Computed values

According to GGA-PBE, HfO2PY [No. 156] has a density of 7.13 g/cm³, an energy above competing phases of 81 meV/atom and a cohesive energy of 6.73 eV/atom. At the r²SCAN level, NiPU [No. 194] shows a formation energy of -1.0 eV per atom. At the r2SCAN+rVV10 level, F4I2MnSr2 [No. 139] shows a density of 4.48 g/cm³, an energy above competing phases of 159 meV/atom and a cohesive energy of 4.50 eV/atom. At the HSE06 level, α-AlLiO4Si [No. 146] shows a formation energy of -2.9 eV per atom. When AlLiO4Si (eucryptite) is measured, the formation enthalpy is -2115 kJ/mol (298 K). At the GGA-PBE level, BaCuNdS3 [No. 63] shows a volume of 25 Å³ per atom. According to r2SCAN+rVV10, CuCd2GaTe4 [I-42m] has a density of 5.89 g/cm³, an energy above competing phases of 24 meV/atom and a cohesive energy of 2.87 eV/atom. According to r2SCAN+rVV10, Cl3CsMo [No. 187] has a volume of 26 Å³ per atom. At the r²SCAN level, CCrGeV [No. 186] (spin-unpolarized) shows a shear modulus of 108 GPa and a Young's modulus of 277 GPa. At the r²SCAN level, K2Ce(PO4)2 [I41/amd] shows a formation energy of -2.8 eV per atom. According to GGA-PBE, HfRuP [P-62m] has a magnetic moment of 0.0 μB per atom. At the GGA-PBE level, CdH4Na2 [No. 70] shows a formation energy of -0.1 eV per atom. At the r²SCAN level, C2CaLiN [No. 8] shows a formation energy of -0.5 eV per atom. At the r²SCAN level, Co13Gd3Ni2 [No. 191] shows a formation energy of -0.1 eV per atom. At the r2SCAN+U level, Cl2Co [No. 137] shows a magnetic moment of 0.0 μB per atom. According to HSE06, LiS2Sm [No. 166] (remark: 4f levels left out) has a theoretical least direct gap of 3.59 eV. At the r²SCAN level, O4RuSb [No. 109] shows a magnetic moment of 0.0 μB per atom.